Calculated properties

Task: estimate the LDA result for tetragonal HfO2:Ca,Nb (P42/nmc, 3.12% Ca and 6.25% Nb relative to all cations) (zero stress, one Hf29Nb2CaO64 special quasirandom structure (SQS)) (remark: the same calculation in r2SCAN+rVV10 missed its lab check; the tetragonal cell is distorted, and is tetragonal only on average).
Answer: mean strain-clamped static permittivity, electronic plus ionic 29.2, lowest principal static dielectric constant at constant strain 23.7, ε_2^S (static, ε_1^S ≤ ε_2^S ≤ ε_3^S, principal values) 31.2 and highest principal static k value at fixed strain 32.8

Q: What does CCSD(T)//ωB97X-D3(BJ) give for gaseous SiMe3I (name: iodotrimethylsilane) (remark: not checked against measurements; the ion is at best metastable)?
A: The vertical electron detachment energy of the weakly bound anionic fragment complex is 3.32 eV.